{"formula": "ZrNiPdSn", "sg": "F-43m", "xc": "r2SCAN", "absorption cross section per unit volume of a small sphere in water from 400 to 700 nm [μm²/μm³]": 12, "absorption cross section per unit volume of a small sphere in water from 700 to 1350 nm [μm²/μm³]": 6.3}
{"formula": "ordered Ag2Te0.5S0.5", "sg": "C2/c", "xc": "r2SCAN", "absorption cross section per unit volume of a small sphere in water from 400 to 700 nm [μm²/μm³]": 9.8, "absorption cross section per unit volume of a small sphere in water from 700 to 1350 nm [μm²/μm³]": 2.8}